DFT results

Calculations on an Al atom (bonded to 1 F at 1.90 Å and 8 Ti at 2.65 to 3.16 Å; bonded to the added F; 4.1 Å into the electrode from the electrode's outer plane) at interstitial F (4.1 Å into the electrode from the electrode's outer plane) in a stack of metal-insulator-metal stack (monoclinic HfO2(001), Ti3AlC(001) electrodes) with PBEsol ΔSCF on r²SCAN geometries (remark: atoms' shifts narrowly missed their lab check; one small model of the interface; the stack's own moments are left out) yield a core-level Al 2p binding energy (from the Fermi level, calibrated to one measured line) of 73.06 eV.
With PBEsol ΔSCF on r²SCAN geometries, we obtain for an added Al atom (bonded to 5 O at 1.78 to 1.97 Å; 2.4 Å into the monoclinic ZrO2(010) from the electrode's outer plane) at Al on N's site (2.4 Å into the monoclinic ZrO2(010) from the electrode's outer plane) in a stack of TiN(001)/m-ZrO2(010)/TiN(001) stack (remark: atoms' shifts narrowly missed their lab check; one small model of the interface; the stack has a lower, rebuilt form; includes a wider rearrangement of the stack; atoms move off their sites; the stack's own moments are left out; the oxide's binding energies are probably too high) a core-level Al 2p binding energy (from the Fermi level, calibrated to one measured line) of 75.13 eV.